First-principles data

Calculations on La on Si's site with added H near the interface of nitrided SiO2 on the polar faces of 4H-SiC (2.9 Å into the 4H-SiC from interface 1, the Si face, (0001), of 4H-SiC against nitrided SiO2) with r2SCAN meta-GGA (remark: one site in one model; a broken-symmetry spin state; not checked against measurements) yield a binding energy (positive if bound) relative to a free H atom (charge +2 before and after) of 2.35 eV.

Calculations on O vacancy with added H near the amorphous ZrO<sub>2</sub>/amorphous Al<sub>2</sub>O<sub>3</sub> interface (z = 0.1 Å into amorphous Al<sub>2</sub>O<sub>3</sub>, with z = 0 at interface 1) with r2SCAN meta-GGA (remark: one site in one model; the defect moves or rebonds away from this site; a lower structure may be missing; the passivant doesn't stay bonded at the defect; a nearby site is lower; a lower state of another sort isn't counted; includes a wider rearrangement of the stack; not checked against measurements) yield a binding energy (positive if bound) relative to a free H atom (charge +2 before and after) of 0.60 eV.

Calculations on W on Zn's site with added H near the interface of amorphous Al2O3 on amorphous InGaZn4O7 (6.9 Å into the amorphous InGaZn4O7 from interface 1) with HISS (remark: one site in one model; not checked against measurements) yield a binding energy (positive if bound) relative to a free H atom (charge +4 before and after) of 2.20 eV, a binding energy (positive if bound) relative to a free H atom (Fermi level at the VBM of amorphous InGaZn4O7) of 4.95 eV and a binding energy (positive if bound) relative to a free H atom (Fermi level at mid-gap of amorphous InGaZn4O7) of 3.25 eV.

With HSE06 hybrid DFT, we obtain for an H-containing Si vacancy near the interface of Si<sub>3</sub>N<sub>4</sub> on (001) Si (1.2 Å from interface 1 on the Si side) (remark: one site in one model; includes a wider rearrangement of the stack; its rebonding leaves an atom further out short of a bond; not checked against measurements) a binding energy (positive if bound) relative to a free H atom (Fermi level at the VBM of Si) of 3.46 eV.

With r2SCAN meta-GGA, we obtain for nitrogen on the oxygen site with added hydrogen near the interface of a-HfO<sub>2</sub> on a-InGa<sub>3</sub>Zn<sub>2</sub>O<sub>8</sub> (z = 2.3 Å into amorphous InGa<sub>3</sub>Zn<sub>2</sub>O<sub>8</sub>, with z = 0 at interface 1) (remark: one site in one model; includes a wider rearrangement of the stack; its depth differs with its charge; the passivant doesn't stay bonded at the defect; not checked against measurements) a binding energy (positive if bound) relative to a free H atom (charge +5 before and after) of 4.25 eV, a binding energy (positive if bound) relative to a free H atom (charge +4 before and after) of 3.00 eV, a binding energy (positive if bound) relative to a free H atom (Fermi level at the VBM of amorphous InGa3Zn2O8) of 4.35 eV and a binding energy (positive if bound) relative to a free H atom (Fermi level at mid-gap of amorphous InGa3Zn2O8) of 3.59 eV.

With r2SCAN meta-GGA, we obtain for P_Ge + H near the GeO<sub>2</sub>/Ge(001) interface (3.6 Å from interface 1 on the Ge side) (remark: one site in one model; not checked against measurements) a binding energy (positive if bound) relative to a free H atom (charge +1 before and after) of 1.26 eV, a binding energy (positive if bound) relative to a free H atom (charge 0 before and after) of 1.95 eV, a binding energy (positive if bound) relative to a free H atom (Fermi level at the VBM of Ge) of 1.60 eV, a binding energy (positive if bound) relative to a free H atom (Fermi level at mid-gap of Ge) of 1.73 eV and a binding energy (positive if bound) relative to a free H atom (Fermi level at the CBM of Ge) of 1.86 eV.

With HSE06 hybrid DFT, we obtain for a near-interface V_P-H defect in an Al<sub>2</sub>O<sub>3</sub>/In-terminated InP(001) stack (2.0 Å from interface 1 into the InP, whose upper (001) face is cation-terminated and abuts Al<sub>2</sub>O<sub>3</sub>) (remark: one site in one model; the passivant doesn't stay bonded at the defect; includes a wider rearrangement of the stack; its depth differs with its charge; not checked against measurements) a binding energy (positive if bound) relative to a free H atom (charge +2 before and after) of 3.32 eV.

With HSE06 hybrid DFT, we obtain for an O vacancy with added H near the interface of SiO<sub>2</sub> on the polar faces of GaN (amorphous SiO<sub>2</sub> on GaN(000-1) (N face), interface no. 2, 1.4 Å from the interface into the SiO<sub>2</sub>) (remark: one site in one model; the passivant doesn't stay bonded at the defect; not checked against measurements) a binding energy (positive if bound) relative to a free H atom (charge +1 before and after) of 3.87 eV and a binding energy (positive if bound) relative to a free H atom (Fermi level at the CBM of GaN) of 1.93 eV.

Calculations on an O vacancy with added H near the interface of amorphous La2O3 on amorphous SiO2 (1.8 Å into the amorphous La2O3 from interface 1) with r2SCAN meta-GGA (remark: one site in one model; a nearby site is lower; a lower state of another sort isn't counted; not checked against measurements) yield a binding energy (positive if bound) relative to a free H atom (charge +1 before and after) of 3.60 eV.

Calculations on Pt_Si–H complex near the SiO<sub>2</sub>/Si(001) interface (model 3) (3.4 Å from interface 1 on the Si side) with r2SCAN meta-GGA (remark: one site in one model; the passivant doesn't stay bonded at the defect; not checked against measurements) yield a binding energy (positive if bound) relative to a free H atom (charge 0 before and after) of 2.27 eV.

Calculations on a Se vacancy with added H near the interface of amorphous Al<sub>2</sub>O<sub>3</sub> on monolayer WSe<sub>2</sub> (z = 1.6 Å into the WSe<sub>2</sub> monolayer, with z = 0 at interface 1) with HISS (remark: one site in one model; includes a wider rearrangement of the stack; the passivant doesn't stay bonded at the defect; the defect moves or rebonds away from this site; its depth differs with its charge; not checked against measurements) yield a binding energy (positive if bound) relative to a free H atom (charge 0 before and after) of 2.80 eV, a binding energy (positive if bound) relative to a free H atom (Fermi level at the VBM of monolayer WSe2) of 3.70 eV and a binding energy (positive if bound) relative to a free H atom (Fermi level at mid-gap of monolayer WSe2) of 2.80 eV.

With r2SCAN meta-GGA, we obtain for the H-decorated O vacancy close to the interface of HfO<sub>2</sub> on Si(001) (2.7 Å into the amorphous HfO<sub>2</sub> from interface 1, the upper (001) face of silicon against HfO<sub>2</sub>) (remark: one site in one model; a nearby site is lower; a lower state of another sort isn't counted; a lower structure may be missing; the passivant doesn't stay bonded at the defect; includes a wider rearrangement of the stack; its depth differs with its charge; not checked against measurements) a binding energy (positive if bound) relative to a free H atom (Fermi level at the VBM of Si) of 2.61 eV.

With r2SCAN meta-GGA, we obtain for an O vacancy with added H near the interface of amorphous Al2O3 on amorphous InGaZnO4 (6.6 Å into the amorphous InGaZnO4 from interface 2) (remark: one site in one model; a lower structure may be missing; the passivant doesn't stay bonded at the defect; includes a wider rearrangement of the stack; its depth differs with its charge; not checked against measurements) a binding energy (positive if bound) relative to a free H atom (charge +2 before and after) of 1.92 eV.

Calculations on C on N's site with added H near the interface of Si3N4 on the polar faces of GaN (distance from interface 1 1.4 Å, within GaN, (0001) Ga-face in contact with Si<sub>3</sub>N<sub>4</sub>) with HSE06 hybrid DFT (remark: one site in one model; its depth differs with its charge; not checked against measurements) yield a binding energy (positive if bound) relative to a free H atom (charge 0 before and after) of 4.37 eV, a binding energy (positive if bound) relative to a free H atom (Fermi level at the VBM of GaN) of 4.03 eV, a binding energy (positive if bound) relative to a free H atom (Fermi level at mid-gap of GaN) of 3.79 eV and a binding energy (positive if bound) relative to a free H atom (Fermi level at the CBM of GaN) of 2.19 eV.

Calculations on substitutional C on the O site plus added H near the a-SiO<sub>2</sub>/a-InGaZnO<sub>4</sub> heterointerface (interface model 2) (z = 3.4 Å into amorphous InGaZnO<sub>4</sub>, with z = 0 at interface 2) with r2SCAN meta-GGA (remark: one site in one model; not checked against measurements) yield a binding energy (positive if bound) relative to a free H atom (charge -1 before and after) of 4.01 eV.

With r2SCAN meta-GGA, we obtain for nitrogen on the oxygen site with added hydrogen near the interface of a-HfO<sub>2</sub> on a-In<sub>2</sub>O<sub>3</sub> (z = 5.5 Å into amorphous In<sub>2</sub>O<sub>3</sub>, with z = 0 at interface 1) (remark: one site in one model; includes a wider rearrangement of the stack; an unsure charge correction; the passivant doesn't stay bonded at the defect; not checked against measurements) a binding energy (positive if bound) relative to a free H atom (charge +4 before and after) of 2.87 eV, a binding energy (positive if bound) relative to a free H atom (Fermi level at the VBM of amorphous In2O3) of 5.25 eV, a binding energy (positive if bound) relative to a free H atom (Fermi level at mid-gap of amorphous In2O3) of 4.68 eV and a binding energy (positive if bound) relative to a free H atom (Fermi level at the CBM of amorphous In2O3) of 4.12 eV.